Computed values

PBEsol ΔSCF on r²SCAN+rVV10 geometries gives a C atom (in a molecule with no bond to the surface; bonded to 3 H and Hf) of intact adsorbed Hf(MeCp)2Me(OMe) on amorphous SiO2 with 4.1 Si-CH3 per nm² (coverage 0.69 per nm²) (remark: not checked against measurements; one small patch, and a learned potential made the glass) a core-level C 1s binding-energy shift (relative to C bonded to 3 H and Hf in gaseous Hf(MeCp)2Me(OMe)) of -0.73 eV.